An O atom (bonded to 2 In and 2 Zn; 2.74 Å from the defect) at interstitial H (charge +1; as a hydroxyl; nearest metals Zn at 2.3 Å, In at 2.6 Å, In at 2.6 Å, Zn at 2.6 Å and In at 2.9 Å) in a-InZnO (In:Zn = 2:1) was studied in HSE06 on r2SCAN geometries (remark: such values missed their lab check; a learned potential made the glass), where its nuclear quadrupole coupling constant C_Q of ¹⁷O equals 1.49 MHz.
an m-HfO2 (110) slab in vacuum (P21/c, 8 cation layers) (O → NH substitution, 3 per 38 Å² on each side) was studied in PBEsol on r2SCAN+rVV10 geometries (remark: not checked against measurements), where its specific surface energy (mean of both faces, relative to the crystal and free NH3 and H2O at 0 K) equals 2.86 J m-2, its relative energy (references: monoclinic P21/c bulk, free NH3 and free H2O, 0 K) equals 846.3 meV per cation and its formation energy per NH replacing one O of the pristine slab, using NH3 and producing H2O (negative if favorable) equals 1.051 eV.
Within r2SCAN-D4//ωB97X-D3(BJ), the gas-phase dissociative ionization e⁻ + SiH2(iPr) → SiH2 + iPr⁺ + 2 e⁻ (remark: not checked against measurements) is found to have a thermodynamic threshold (T = 0 K) of 9.96 eV.
Within DFT (r2SCAN), the point defect Mn_Ga in InGaZnO4 (P2/m, monoclinic) (no cation disorder, net spin moment per supercell 4 μB in charge state 0 and 5 μB in charge state -1) (remark: one charge would lose its carrier to a band; such energies were too low in their lab check) is found to have an optical ionization energy (vertical) for electron detrapping from charge -1 of 0.70 eV and a vertical optical emission energy, defect to valence band, charge -1 before capture of 1.09 eV.
an isolated Al2O3(001) slab of 3 cation layers built from the θ phase (C2/m) (bare slab, Miller indices for a 11.8 × 2.9 × 5.6 Å cell) was studied in r2SCAN+rVV10 (remark: not checked against measurements; the k-mesh can miss a band edge), where its ionization energy of the surface with the higher vacuum level equals 6.91 eV, its ionization potential (IP) at the face with the lower vacuum level equals 6.27 eV, its electron affinity (EA) at the higher-vacuum-level face equals 3.93 eV, its depth of the conduction band minimum below the lower of the two surface vacuum levels equals 3.28 eV and its computed band gap (counting any surface states) equals 2.99 eV.
The reaction MoCl5 → MoCl4* + Cl* at a full inhibitor layer of diethyl disulfide (bound by Et2S2 → 2 C2H5S*; 2.6 per nm²), less one molecule per cell, on bare Mo(110) (1.54 nm² cell) was studied in optB88-vdW//r2SCAN+rVV10 (remark: not checked against measurements; an unconfirmed saddle; the inhibitors move aside, over an unknown barrier), where its E_TS relative to the separated reactants equals -6.10 eV and its activation energy E_a referenced to the adsorbed state equals 0.01 eV.
Within RPBE + defect scattering theory, the point defect N_i in Ti5Si3 (P63/mcm, hexagonal) (remark: not checked against measurements; only the initial slope, as a whole at.% may add far less; may not be converged with the cell's size) is found to have a direction-averaged residual resistivity per atomic percent in the dilute limit of 17.4 μΩ cm per at.%.
Within r2SCAN+rVV10, AlN, layered hexagonal, buckling suppressed by constraint, cation-site dopants B (8.33%) and Lu (8.33%) (no applied stress, one SQS realization with cell contents Al40B4Lu4N48) is found to have a volume/cation of 20.02 Å³ and a ratio of the c to the a lattice parameter of 1.300.